DFT results

Ni<sub>3</sub>HfB<sub>2</sub>O<sub>8</sub> in P2<sub>1</sub>/c, #14 was studied in r²SCAN+U, where its B<sub>0</sub> equals 176 GPa.
CsRbO in Pnma, #62 was studied in DFT-HSE06, where its calculated energy band gap equals 1.9 eV.
TiGeSb in P4/nmm, #129 was studied in DFT-r2SCAN, where its ΔH<sub>f</sub> equals -0.4 eV per atom.
BaBeSn<sub>2</sub>S<sub>6</sub> in P1, #1 was studied in DFT-HSE06, where its calculated energy band gap equals 2.9 eV.